compound	symmetry	case	functional	remark	result
alpha-cristobalite SiO2 (101) surface carrying 4.9 × 10¹⁴ single silanols/cm²	-	band of the antisymmetric deformation of CH3 bonded to C (2 modes per cell) at the reacting site after the step O-MoCl4* + BEt3 → O-MoEtCl3* + BEt2Cl (earlier: MoCl5 binds at O-H and loses Cl as HCl), computational cell 1.6 nm² in area	DFT-PBEsol	such values missed their lab check in r2SCAN+rVV10; the product may have lower forms	mean harmonic wavenumber weighted by IR intensity 1397 1/cm
amorphous Si3N4 with 4.3 NH2 and 4.3 NH per nm²	-	band of the antisymmetric Si-N stretch of N bonded to Hf and three Si (the lower in wavenumber of 2 such; one mode per cell) at the reacting site after the step N-H* + HfCl4 → N-HfCl3* + HCl, 1.2 nm² cell	DFT-PBEsol	such values missed their lab check in r2SCAN+rVV10; one small patch, and a learned potential made the glass; the product may have lower forms	harmonic frequency 804 1/cm
monoclinic HfO2	P21/c	C on O's site next to Sc on Hf's site, charge +1, at a 3-fold site of O, C1 symmetry, local vibrational mode: the only one, mainly a stretch of O-C	HSE06 at r2SCAN's lattice	its lab check passed, but had no case like this; the ground state's spin is unsure	harmonic vibrational frequency 1319 1/cm
zinc-blende InP	F-43m	P-on-In antisite defect neighboring Be on the In site, charge +1, Cs symmetry, local vibrational mode: the 8th highest of 14 found about its light atoms, mostly of atoms other than the defect's Be and P, in a phonon gap	DFT (r2SCAN)	its lab check passed, but had no case like this; further local modes may be missing; the cell may be too small	harmonic vibrational frequency 258 1/cm
pristine Si(001)(2×1)	-	band of the rock of AsH2 bonded to Si (one mode per cell) at the reacting site after the step AsH3(g) → AsH2* + H* (at the two atoms of one dimer (bare Si and bare Sn)), computational cell 2.4 nm² in area	rev-vdW-DF2	the product may have lower forms	harmonic frequency 610 1/cm
clean Ru(0001)	-	band of the Mo-Cl stretch of Cl bonded to Mo (mixed with the Ru-O stretch of O bonded to Mo and Ru; one mode per cell) at the reacting site before the step MoO2Cl* → MoO2* + Cl* (earlier: MoO2Cl2 dissociates at its bond to Cl), computational cell 1.0 nm² in area	r2SCAN+rVV10	such values missed their lab check in r2SCAN+rVV10	harmonic frequency 402 1/cm
clean Mo(110)	-	band of the bend of CH bonded to two C and two Mo (mixed with the C-C stretch of CH bonded to two C and Mo; skeletal bend at CH bonded to two C and two Mo; the 2nd highest in wavenumber of 3 such; one mode per cell) at the reacting site after the step aniline → NHPh* + H* (aniline dissociates at a bond to H), computational cell 1.1 nm² in area	rev-vdW-DF2	such values missed their lab check in r2SCAN+rVV10; the product may have lower forms	harmonic frequency 861 1/cm
wurtzite GaN	P63mc	B on Ga's site next to interstitial N, charge +1, Cs symmetry, local vibrational mode: the 3rd highest of 8	RPBE at r2SCAN's lattice	-	harmonic vibrational frequency 800 1/cm
OH-terminated α-Al2O3(0001) with 15.3 bridging OH nm⁻²	-	band of the umbrella of CH3 bonded to N (2 modes per cell) at the reacting site before the step O-H* + O-SiMe2(NMe2)* → (O)2SiMe2* + HNMe2 (earlier: SiMe2(NMe2)2 binds at O-H and loses NMe2 as HNMe2), computational cell 1.4 nm² in area	rev-vdW-DF2	such values missed their lab check in r2SCAN+rVV10	mean harmonic wavenumber weighted by IR intensity 1395 1/cm
Ge(100)-(2×1), with one H on each dimer atom	-	band of the N-C stretch of CH3 bonded to N (mixed with the C-C stretch of CH3 bonded to C; rock of CH3 bonded to C; one mode per cell) at the reacting site after the step Ge-H* + Hf(NEtMe)4 → Ge-NEtMe* + HfH(NEtMe)3, 1.3 nm² cell	DFT-PBEsol	the product may have lower forms	harmonic frequency 985 1/cm
AlN(10-10), with one NH2 on each top Al and one H on each top N	-	band of the rock of CH3 bonded to N (mixed with the rock of CH3 bonded to C; the higher in wavenumber of 2 such; 3 modes per cell) at the reacting site after the step N-H* + Hf(NEtMe)4 → N-Hf(NEtMe)3* + HNEtMe, 0.9 nm² cell	r2SCAN+rVV10	noisy force constants; the product may have lower forms	mean harmonic wavenumber weighted by IR intensity 1233 1/cm
fully OH-covered Si-face 4H-SiC(0001) surface (one OH on each surface Si)	-	band of the O-H stretch of hydrogen-bonded OH bonded to Si (9 modes per cell) at the reacting site before the step O-H* + MoO2Cl2 → O-MoO2Cl* + HCl, computational cell 1.0 nm² in area	r2SCAN+rVV10	an idealized termination	mean harmonic wavenumber weighted by IR intensity 3643 1/cm; harmonic wavenumber with deuterium substituted for hydrogen 2652 1/cm